NiAl5 (space group P-3m1, #164) | MACE-MPA-0 (machine-learned potential) | compression modulus 91 GPa
Cs2PbCrCl6 (space group Fm-3m), spins ferromagnetic | LDA | magnetization M 0.40 μB/atom
In3GaNAs3 (space group R3m, #160) | PBEsol | DOS within ~0.2 eV of E_F 0.135 states/eV per atom
RuPtAl2 (space group P4/mmm, #123) | r2SCAN (remark: doubtful: two programs disagree under PBEsol) | extinction coefficient at 193 nm 1.523
Sr10N4SeS3 (space group P1, #1), (010)-plane biaxial strain: -1% | r2SCAN | orientationally averaged effective hole mass (harmonic average) 2.008 mₑ | ΔE vs. the undeformed cell 1.729 meV atom⁻¹ | average in-plane stress (tensile positive) -1.097 GPa
Ba2BiAsO6 (space group R-3, #148), same cell size and shape as Ba2BiSbO6 | MACE-MPA-0 (machine-learned potential) | compression modulus 79 GPa
LiSr2AuO4 (space group P4/mmm, #123), (001)-plane biaxial strain: +1% | TASK | m_e* 1.49 mₑ
Zr5Al2B3 (space group R-3m, #166) | PBEsol | ΔE_f -0.37 eV per atom
Mg3HgZn4Se8 (space group P3m1, #156), (0001)-plane biaxial strain: -3%, cell clamped out of plane | BEEF-vdW | ΔE vs. the undeformed cell 17.62 meV atom⁻¹ | average in-plane stress (tensile positive) -3.731 GPa
Ni3Pt4Cu (space group P4/mmm, #123) | vdW-DF-cx | DOS within ~0.2 eV of E_F 1.360 states/eV per atom | spin polarization near E_F -42.43 % | maximum site-projected spin moment 0.721 μB
Mn2PtPdNi2 (space group P4/mmm) | PBEsol+SOC | DOS within ~0.2 eV of E_F 1.027 states/eV per atom | maximum site-projected spin moment 3.557 μB | maximum absolute local orbital moment 0.041 μB
Mn2AgSnTe4 (space group I-42m, #121), same cell size and shape as Mn2AgSnSe4 | LDA | theoretical band gap 0.00 eV
ZnInF6 (space group R-3, #148), -1.2% uniaxial strain parallel to [0001] | r2SCAN | mean ε_trans 0.703 %
VCrB2 (space group Amm2), +0.75% biaxial strain in the (001) plane | r2SCAN | DOS within ~0.2 eV of E_F 0.530 states/eV per atom | mean Fermi speed 3.599 10⁵ m/s | ΔE vs. the undeformed cell 1.959 meV atom⁻¹ | average in-plane stress (tensile positive) 4.933 GPa
Au6ZnGa (space group P-6m2, #187) | HSE06 | theoretical band gap 0.00 eV
SiBiS (space group C2/m) | rev-vdW-DF2 | DOS within ~0.2 eV of E_F 0.135 states/eV per atom
Ag2Te3 (space group R-3m, #166) | r2SCAN+D3(BJ) | lattice parameter along the a axis 4.166 Å | c-axis length 25.27 Å | theoretical density 7.851 g/cm^3 | mean NN distance 2.865 Å
Pt4Cu3AgPb8 (space group P-3m1, #164) | vdW-DF2 | DOS within ~0.4 eV of E_F 0.492 states/eV per atom
Nb7Ni (space group R-3m, #166) | HSE06 | DOS within ~0.4 eV of E_F 0.736 states/eV per atom
Ca8Ni3Pt (space group Pm) | v2-sregTM | DOS within ~0.4 eV of E_F 0.765 states/eV per atom
CaGa2Se2Te2 (space group Cccm, #66), (001)-plane biaxial strain: +1.2% | PET-OMAD-S (machine-learned potential) | ΔE vs. the undeformed cell 1.863 meV atom⁻¹ | average in-plane stress (tensile positive) 0.878 GPa
W3Co2Al3 (space group P-62m, #189), (11-20)-plane biaxial strain: +2.4% | r2SCAN | theoretical band gap 0.00 eV
n = 3 Ruddlesden–Popper Sr4Ti3O10 | rMS-RPBEl | theoretical direct band gap 2.532 eV
AuPd4In (space group Cmmm, #65) | r2SCAN+rVV10 | volume 15.8 A^3/atom